Computed values

Q: What does PBEsol + Boltzmann transport give for D011 Al$_{3}$Ni (remark: the same calculation in r2SCAN missed its lab check)?
A: The ρ$_{ph}$ along the a axis at 673 K is 32.8 μΩ-cm, the phonon-limited electrical resistivity along b at 673 K is 26.0 μΩ-cm, the electron-phonon resistivity at 673 K along [001] is 33.3 μΩ-cm and the phonon-limited electrical resistivity at 673 K, averaged over directions is 30.3 μΩ-cm.

Q: What does r2SCAN + spin-orbit coupling + Boltzmann transport give for YRh$_{2}$Si$_{2}$ (No. 139) (remark: the same calculation in r2SCAN missed its lab check)?
A: The ρ$_{ph}$ along the a axis at 673 K is 58.3 μΩ-cm, the electron-phonon resistivity at 673 K along [001] is 27.9 μΩ-cm and the phonon-limited electrical resistivity at 673 K, averaged over directions is 42.8 μΩ-cm.